| Crystal | Space group | Case | Method | Result |
|---|---|---|---|---|
| CaGe4O9 | C2 | -1% biaxial strain parallel to (010) | DFT (r2SCAN) | atomic volume 12.0 Å3/atom |
| Pd2Sb | Cmc2_1 | - | DFT (r2SCAN) | formation energy per atom -0.45 eV/atom |
| AgCu7 | P2/m | - | PET-OMat-S (machine-learned potential) | bulk modulus B 133 GPa |
| FeB-type ZrGe | - | -0.75% biaxial strain parallel to (001) | DFT (r2SCAN) | DOS within ~0.2 eV of E_F 0.217 states/eV per atom; strain energy per atom 1.847 meV/atom; avg. in-plane stress (+ = tension) -2.087 GPa |